DFT results

| Crystal | Case | Method | Remark | Result |
|---|---|---|---|---|
| hydroxylated monoclinic HfO2(-111), with 2.3 terminal OH and 2.3 bridging OH per nm² | one impact of a neutral 25 eV Ar atom, incident along the normal, aimed at a point 0.1 Å from the highest Hf atom, on a line that passes 1.78 Å from O 0.7 Å below the top and 0.10 Å from Hf 1.7 Å below the top, slab at 0 K, depths below the host's highest atom, negative above it | r2SCAN molecular dynamics | the total energy wasn't well conserved; one trajectory, not a mean | E_kin of the projectile at 1.2 fs 25.03 eV; E_kin of the projectile at 7.1 fs 25.04 eV; E_kin of the projectile at 13 fs 24.90 eV; E_kin of the projectile at 18.9 fs 23.82 eV; E_kin of the projectile at 26.2 fs 13.10 eV; E_kin of the projectile at 30.2 fs 1.22 eV |
| Si(100)-2×1 fully covered by Br-Si-Si-Br dimers | one impact of a neutral 50 eV Ar atom, incident along the surface normal, on a trajectory passing 0.93 Å from the Br atom 2.1 Å above the top and 0.70 Å from the Si atom at the top, substrate at 0 K, depth measured down from the topmost host atom, negative above it | r2SCAN molecular dynamics | one trajectory, not a mean | E_kin of the projectile at 0.8 fs 50.02 eV; E_kin of the projectile at 5 fs 49.97 eV; E_kin of the projectile at 9.2 fs 49.28 eV; E_kin of the projectile at 13.5 fs 44.95 eV; E_kin of the projectile at 18.2 fs 29.65 eV; E_kin of the projectile at 20.4 fs 22.53 eV |
| NH2- and NH-terminated a-Si3N4 (rearranged structure) | one impact of a neutral 35 eV Ar atom, normal incidence, aimed 0.1 Å from the highest Si atom, on a line passing 0.60 Å from H 0.7 Å above the top and 0.66 Å from N at the top, slab at 0 K, depth measured below the host's highest atom, negative above it | r2SCAN molecular dynamics | the total energy wasn't well conserved; one trajectory, not a mean; a learned potential made the glass | E_kin of the projectile at 1 fs 35.01 eV; E_kin of the projectile at 6 fs 34.93 eV; E_kin of the projectile at 11 fs 33.93 eV; E_kin of the projectile at 16.1 fs 28.46 eV; E_kin of the projectile at 21.2 fs 18.69 eV; E_kin of the projectile at 22.6 fs 16.45 eV |
| bare TiN(100) slab | one impact of a neutral 50 eV Ar atom, incident at 30° from the normal, on a line that passes 0.06 Å from N at the top and 1.98 Å from Ti 0.2 Å below the top, slab at 0 K, depths below the host's highest atom, negative above it | r2SCAN molecular dynamics | one trajectory, not a mean | E_kin of the projectile at 26.3 fs 24.45 eV; E_kin of the projectile at 27.5 fs 20.86 eV; E_kin of the projectile at 62.8 fs 0.14 eV; E_kin of the projectile at 150.7 fs 3.00 eV; E_kin of the projectile at 193.5 fs 4.95 eV; E_kin of the projectile at 219.7 fs 5.16 eV |
| unpassivated a-Al2O3 | one impact of a neutral 5 eV H atom, normal incidence, impact parameters 0.79 Å to O (0.6 Å deep) and 0.88 Å to Al (1.2 Å deep), slab at 0 K, depth measured from the topmost host atom, positive inward | r2SCAN molecular dynamics | one trajectory, not a mean; a learned potential made the glass | E_kin of the projectile at 0.3 fs 5.03 eV; E_kin of the projectile at 2.3 fs 5.04 eV; E_kin of the projectile at 4.3 fs 4.90 eV; E_kin of the projectile at 6.4 fs 4.08 eV; E_kin of the projectile at 9.1 fs 0.55 eV; E_kin of the projectile at 10.1 fs 1.19 eV |
| amorphous SiO2 with 1.4 free OH groups per nm² | one impact of a neutral 25 eV Kr atom, incident along the normal, aimed at a point 0.1 Å from the highest Si atom, on a line that passes 1.28 Å from O at the top and 1.96 Å from H 0.1 Å above the top, slab at 0 K, depths below the host's highest atom, negative above it | r2SCAN molecular dynamics | the total energy wasn't well conserved; one trajectory, not a mean; a learned potential made the glass | E_kin of the projectile at 1.3 fs 25.02 eV; E_kin of the projectile at 10.3 fs 24.83 eV; E_kin of the projectile at 19.3 fs 23.34 eV; E_kin of the projectile at 28.3 fs 18.26 eV; E_kin of the projectile at 40.3 fs 6.76 eV; E_kin of the projectile at 80.8 fs 0.25 eV |